A Zn atom (bonded to 4 O; 3.80 Å from the defect) at an O vacancy holding one H (charge -1; as H on metal; the missing O was bonded to 1 Ga and 2 Zn; nearest metals Ga at 1.7 Å, Zn at 1.9 Å, Zn at 2.1 Å, Ga at 3.2 Å and Ga at 3.6 Å) in amorphous InGaZnO$_4$ (a-InGaZnO$_4$) was studied in r2SCAN (remark: such values missed their lab check; a learned potential made the glass; it may ionize in a larger cell; metals trap two of the electrons, and in HSE06 such forms are almost never as stable as charge +1), where its ⁶⁷Zn quadrupole coupling constant (C_Q) equals -16.0 MHz and its EFG asymmetry parameter η equals 0.15.